DFT results

| formula | case | theory | remark | result |
|---|---|---|---|---|
| hydroxylated α-cristobalite SiO2(101) (4.9 OH/nm², single silanols) | etch step (*O)3HfF + HF(g) → (*O)2HfF2···*OH (HF adding across the Hf-O back bond; Hf in place of the reacting Si atom), supercell cross-section 1.63 nm² | transition-state theory on HSE06-D3(BJ)//r2SCAN+rVV10 with a ωB97M-V cluster correction | r2SCAN+rVV10 missed its lab check on barriers; a lower path may exist | log10 reaction rate (s⁻¹ per free site, from gas, 1 Torr, 600 °C) 4.7; log₁₀ of the surface reaction rate constant k (s⁻¹) from the adsorbed state at 25 °C 5.1; log₁₀ of the surface reaction rate constant k (s⁻¹) from the adsorbed state at 250 °C 8.5; log₁₀ of the surface reaction rate constant k (s⁻¹) from the adsorbed state at 600 °C 10.4 |
| clean Si(001)-(2×1) surface | reaction NH3(g) → NH2* + H* (dissociative adsorption) at facing atoms of two dimer rows (bare Si and bare Si), slab area 2.36 nm² per cell | transition-state theory on r2SCAN+rVV10 | this method missed its lab check on barriers; the path was followed in a higher electronic state | log10 reaction rate (s⁻¹ per free site, from the gas, 1 Torr, 600 °C) 4.8; log10 reaction rate (s⁻¹ per free site, from the gas, 1 Torr, 800 °C) 4.4; log10 reaction rate (s⁻¹ per free site, from the gas, 1 Torr, 1000 °C) 4.1; log10 k for the surface reaction of the adsorbed reactant (k in s⁻¹, 400 °C) 4.5; log10 k for the surface reaction of the adsorbed reactant (k in s⁻¹, 600 °C) 6.4; log10 k for the surface reaction of the adsorbed reactant (k in s⁻¹, 800 °C) 7.5 |